Computed values

[r²SCAN] V2C (space group P-3m1, No. 164), dilute Cd solute: enthalpy of solution of Cd substituting for V = 3.50 eV, solution energy of Cd on the V site at saturation = 3.50 eV, change in supercell volume on replacing one vanadium atom with cadmium = 6.6 Å^3, solute–vacancy binding energy of Cd substituting for V = 1.70 eV
[r²SCAN] Cu2Ga2Se3S (space group C2, No. 5): mean atomic volume = 21.0 Å3/atom
[HSE] Ge5SeS4 (space group P21/c): calculated smallest direct band-gap energy Eg,dir = 1.60 eV, calculated Eg (with SOC) = 1.59 eV
[r²SCAN] SmThCN (space group R3m, No. 160): formation energy from the elements = -1.06 eV per atom
[r²SCAN] ScNi2Ga (space group P6_3/mmc, No. 194): calculated band gap Eg = 0.00 eV
[r²SCAN] TaMnPt6 (space group P4/mmm, No. 123): largest site-resolved magnetic moment = 4.25 Bohr magnetons, saturation magnetization = 0.47 T, modulus of the electron spin polarization P(EF) = 7 %, ferromagnetic stabilization energy relative to the lowest competing magnetic order = 5 meV per magnetic atom
[HSE] Li4TiS4 (space group I-42m, No. 121): calculated band gap Eg = 3.45 eV
[r²SCAN] cubic perovskite SrTaO3, interstitial carbon atom: binding energy of an extra carbon atom to the host lattice = -2.01 eV, relaxation volume of one C interstitial = -7.1 Å^3, C-induced change in net cell magnetic moment (one atom added) = 0.00 Bohr magnetons